Calculations on Hg4 Mg1 Se8 Zn3 (space group P3m1) with r2SCAN yield a calculated band gap of 0.3 eV. With HSE06, we obtain for Ge1 Pt1 Ta1 (space group P2$_1$/m) a calculated band gap of 0.0 eV. With r2SCAN, we obtain for C1 Ge4 Si4 Sn1 (space group I$\bar{4}$m2) ([110], [001] shear strain component = +4.5%) a calculated band gap of 0.0 eV. With LDA, we obtain for Hf2 O8 Si1 Ti1 (space group Cmm2) (ε$_{biax}$ = -3% in the (001) plane, all other strains zero) a calculated band gap of 2.2 eV. With r2SCAN, we obtain for Al1 Fe1 Ga4 (space group I4/mcm) (under uniaxial strain of +1% in the [110] direction) a calculated band gap of 0.0 eV. Calculations on Ag1 Au1 Er1 (space group I4mm) with PBEsol+U yield a calculated band gap of 0.0 eV. With GW (G0W0 from r2SCAN), we obtain for SrSc2O4 (space group C2/m) a calculated band gap of 4.9 eV. With PBEsol, we obtain for Ru6Al4SiGe (space group C2/m) (+1% uniaxial strain along [100], other dimensions held) a calculated band gap of 0.0 eV. With HSE12, we obtain for As2 O9 S2 (space group P2$_1$/c) (at a pressure of 0.5 GPa) a calculated band gap of 6.4 eV. Calculations on Cu1 Sn1 U1 (space group P6$_3$/mmc) with PBEsol yield a calculated band gap of 0.0 eV. When it is measured, the band gap is 0 eV (CaIn2 type, a metal, no gap). With PBEsol, we obtain for MnO (space group Cm) (at 8 GPa) (remark: doubtful: it relaxed to a cell whose proportions differ from the given one's by over 8%) a calculated band gap of 0.2 eV. When MnO (Fm-3m) at ambient pressure is measured, the band gap is 3.7 eV. With WC, we obtain for S1 Sb1 Sc1 (space group P4/nmm) (under uniaxial strain of +4.5% in the [001] direction) a calculated band gap of 0.0 eV. With evGW0@r2SCAN, we obtain for Mo1 Se6 W2 (space group P$\bar{6}$m2) ((0001) in-plane biaxial strain of +1.5%) a calculated band gap of 1.4 eV. With rev-vdW-DF2, we obtain for In5 La1 Li1 (space group P4/mmm) a calculated band gap of 0.0 eV. Calculations on Co2 O6 Pd1 Rh1 (space group R3) (R3 configuration, 50% heteroatomic pairs) with SOGGA11 yield a calculated band gap of 0.0 eV. Calculations on Ag5 Sr1 Y4 (space group P4/mmm) with HSE06 yield a calculated band gap of 0.0 eV.